Task: estimate the r2SCAN meta-GGA result for La2Cd4Zn2GaSn (space group C222).
Answer: energy of formation -0.3 eV per atom

Q: What does PET-MAD-S 1.6 (machine-learned potential) give for Pt5InGe (space group P4/mmm)?
A: The energy of formation is -0.4 eV per atom.

Task: estimate the MACE-MPA-0 (machine-learned potential) result for Mn3Sn (space group P4mm) (remark: doubtful).
Answer: energy of formation 0.1 eV per atom

Task: estimate the HSE06 hybrid DFT result for TiZnIn2 (space group P4/mmm) (remark: doubtful: it includes the strain energy of another functional's geometry).
Answer: energy of formation -0.1 eV per atom